Simulation summary

Calculations on a two-dimensional (2D) nanosheet of W3Ta2S8Se2 in Cm (2 layers thick) with LDA yield a calculated band-gap energy of 0.0 eV. Calculations on Sn2Ge2TeSe3 in Cm with r2SCAN yield a unit cell dimension a of 7.161 Å, a unit cell dimension b of 4.136 Å, a c of 14.77 Å, a crystallographic density D_x of 5.748 g/cc, a mean nearest-neighbour distance of 2.786 Å and a mean nearest-neighbour (NN) distance of tellurium for a coordination number of 6 of 3.118 Å. With r2SCAN, we obtain for the (001) surface of BaAsF in Cmcm (8.7 Å film) a work function φ of 3.0 eV. Calculations on Hf4GeC2P in P-6m2 with PET-OMat-S (machine-learned potential) yield a V/N of 16 Å^3/atom. With PET-OMat-S (machine-learned potential), we obtain for BaRhAg2In4 in R-3m a compression modulus of 51 GPa. Calculations on the (110) surface of YScIn2N4 in P4mm (4.7 Å film) with HSE06 yield an ionization potential (IP) of 4.1 eV. With LDA, we obtain for a two-dimensional (2D) nanosheet of ZrS2Br2 in C2/m (2 layers thick) an ionization potential (IP) of 6.1 eV. With LDA, we obtain for the (001) surface of NiLaGe2 in Pnma (15.7 Å thick film) a density of states within about 0.2 eV of the Fermi energy of 0.548 states/eV per atom. With WC, we obtain for the (010) surface of Sc2Te3 in P21/m (4.1 Å film) an ionization potential (IP) of 5.6 eV. With HSE06, we obtain for a neutral Pt vacancy (site 2 of 5) in Y2Pt8P in Cm (33-atom cell) a density of states within about 0.4 eV of the Fermi energy of 0.369 states/eV per atom. With PBEsol, we obtain for the (11-20) surface of CuNiLa2Ge2 in P-6m2 (8.3 Å thick film) a density of states within about 0.2 eV of the Fermi energy of 0.900 states/eV per atom. Calculations on CsHSe in P21/m with r2SCAN+SOC yield an electron effective mass of 0.38 m_0. With HSE06, we obtain for Al3ZnTi2 in P2/m a calculated band-gap energy of 0.0 eV. With HSE12+SOC, we obtain for the (11-20) surface of Ga2PSb in P3m1 (6.1 Å film) an electron affinity of 4.2 eV. With PBEsol, we obtain for the (101) surface of Cr8Mo in I4/mmm (5.4 Å thick film) a specific surface energy of 3.8 J/m^2. With r2SCAN, we obtain for CeBr3 in P63/m (remark: doubtful: the cell isn't fully relaxed) a V/N of 31 Å^3/atom.